With PBE0-D3(BJ)//ωB97X-D3(BJ), we obtain for the gas-phase dissociative ionization e⁻ + Ge(hmds) → Ge + hmds⁺ (rearranged) + 2 e⁻ (hmds: bis(trimethylsilyl)amido) (remark: not checked against measurements; an atom's spin-orbit lowering may be too small) a thermochemical threshold energy at 0 K of 9.35 eV. Calculations on the gas-phase dissociative electron attachment e⁻ + SiHMe2 → SiMe2 + H⁻ with CCSD(T)//ωB97X-D3(BJ) (remark: not checked against measurements) yield a thermochemical threshold energy at 0 K of 2.06 eV. With B2GP-PLYP-D3(BJ)//ωB97X-D3(BJ), we obtain for the gas-phase dissociative ionization e⁻ + Zn(NEtMe)2 → Zn(NEtMe)⁺ + NEtMe + 2 e⁻ (remark: not checked against measurements) a thermochemical threshold energy at 0 K of 10.24 eV. Calculations on the gas-phase ion-pair formation e⁻ + SnMe3(NH2) → SnMe2(NH2)⁺ + CH3⁻ + e⁻ with r²SCAN-D4//ωB97X-D3(BJ) (remark: not checked against measurements) yield a thermochemical threshold energy at 0 K of 8.96 eV. Calculations on the gas-phase dissociative electron attachment e⁻ + BCl2(OEt) → BCl(OEt)⁻ (as loosely held pieces) + Cl with CCSD(T)//ωB97X-D3(BJ) (remark: not checked against measurements) yield a thermochemical threshold energy at 0 K of 3.91 eV. Calculations on the gas-phase dissociative ionization e⁻ + Ge(SMe)4 → Ge(SMe)3⁺ + SMe + 2 e⁻ with PBE0-D3(BJ)//ωB97X-D3(BJ) (remark: not checked against measurements) yield a thermochemical threshold energy at 0 K of 9.30 eV. Calculations on the gas-phase dissociative electron attachment e⁻ + GaH3(SMe2) → GaH2(SMe2) + H⁻ with PBE0-D3(BJ)//ωB97X-D3(BJ) (remark: not checked against measurements) yield a thermochemical threshold energy at 0 K of 2.77 eV. Calculations on the gas-phase dissociative electron attachment e⁻ + ZrCl2(NEtMe) → ZrCl(NEtMe)⁻ + Cl with B2GP-PLYP-D3(BJ)//ωB97X-D3(BJ) (remark: not checked against measurements) yield a thermochemical threshold energy at 0 K of 4.66 eV. With r²SCAN-D4//ωB97X-D3(BJ), we obtain for electron-impact ion-pair formation from gas-phase B(CF3) giving B⁺ + CF3⁻ (remark: not checked against measurements) a thermochemical threshold energy at 0 K of 10.30 eV. Calculations on the gas-phase dissociative electron attachment e⁻ + HiPr-fmd → (CH3)2CHNHCHNC(CH3)2⁻ + H (parent molecule: N,N'-diisopropylformamidine) with ωB97M-V//ωB97X-D3(BJ) (remark: not checked against measurements) yield a thermochemical threshold energy at 0 K of 3.55 eV. Calculations on the gas-phase dissociative ionization e⁻ + SeMe(iPr) → Se(iPr)⁺ + CH3 + 2 e⁻ with PBE0-D3(BJ)//ωB97X-D3(BJ) (remark: not checked against measurements) yield a thermochemical threshold energy at 0 K of 11.08 eV. Calculations on the gas-phase dissociative ionization e⁻ + Hf(OEt)3 → Hf(OEt)2⁺ + OEt + 2 e⁻ with ωB97M-V//ωB97X-D3(BJ) (remark: not checked against measurements; a structure keeps a stray imaginary mode) yield a thermochemical threshold energy at 0 K of 10.93 eV.